First-principles data

Task: estimate the LDA result for Y2RhSn in P21/m (remark: doubtful: it includes the strain energy of another functional's geometry).
Answer: E_f -0.80 eV/atom

Q: What does SG4 give for Ca6La3Al2GaN3 in C2/m, no. 12?
A: The mean density of states in a window of roughly ±0.4 eV centred on EF is 0.809 states/eV per atom.

Task: estimate the r²SCAN result for a Sr atom occupying a K lattice site (Sr_K) in KIn2ClBr2 in I4/mmm, no. 139 (substituted fraction x = 1/5).
Answer: reflectance R at λ = 589 nm 14.26 %, optical constant n at 589 nm 2.211, k at 589 nm 0.070, optical constant n at 193 nm 1.553 and k at 193 nm 1.176

Q: What does WC give for VPdAu in C2/c?
A: The mean density of states in a window of roughly ±0.4 eV centred on EF is 0.799 states/eV per atom.

Task: estimate the PBEsol result for SrCa3Ru2Ga2 in Cm, no. 8.
Answer: mean density of states in a window of roughly ±0.4 eV centred on EF 0.677 states/eV per atom and ΔH_mix relative to Sr2RuGa (R3m) and Ca2RuGa (R3m) 2.296 meV/atom

Task: estimate the r²SCAN result for a neutral Pd interstitial (Pd_i) in Ir2PdZn4 in I4/mmm, no. 139 (periodic cell with 28 atoms).
Answer: mean density of states in a window of roughly ±0.4 eV centred on EF 0.257 states/eV per atom

Q: What does r²SCAN give for ZrTi2Co6P6 in Fmmm, no. 69?
A: The average distance d_avg from Ti to the 16 nearest atoms is 2.861 angstrom.

Q: What does TASK give for a 2D slab of Na2UI6 in R-3, no. 148 (1-layer slab)?
A: The calculated energy gap is 0.82 eV.

Q: What does r²SCAN give for the (10-10) facet of K2Mg2Si2O7 in P-31m, no. 162 (13.2 Å thick film)?
A: The calculated direct band gap is 4.058 eV.

Task: estimate the TM result for a Ca atom occupying a Mg lattice site (Ca_Mg) (13-fold site) in Mg2Ga in P-62m, no. 189 (substituted fraction x = 1/18) (remark: doubtful).
Answer: mean density of states in a window of roughly ±0.4 eV centred on EF 0.334 states/eV per atom

Task: estimate the r2SCAN+D3(BJ) result for an As atom occupying a Te lattice site (As_Te) (site 2 of 3) in Hf2STe3 in Pm, no. 6 (substituted fraction x = 1/12).
Answer: substitution energy 1.04 eV

Q: What does LDA give for KNa2NiO2 in I4/mmm, no. 139?
A: The mean density of states in a window of roughly ±0.4 eV centred on EF is 0.465 states/eV per atom, the spin polarisation in the vicinity of the Fermi level is -91.20 % and the largest single-site spin moment (m_max) is 0.718 Bohr magnetons.

Q: What does r²SCAN give for the (010) facet of YWN3 in C2/m, no. 12 (3.6 Å thick film)?
A: The ionization energy is 5.25 eV.

Task: estimate the r²SCAN result for MnFeGa12 in Amm2, no. 38.
Answer: mean density of states in a window of roughly ±0.4 eV centred on EF 0.330 states/eV per atom

Task: estimate the r²SCAN result for the (100) facet of K2HOCl in P2_1/m, no. 11 (12.1 Å thick film).
Answer: CBM depth below vacuum 0.53 eV

Q: What does PBEsol give for Ba2HoTaO6 in I4/m, no. 87?
A: The largest single-site spin moment (m_max) is 3.838 Bohr magnetons.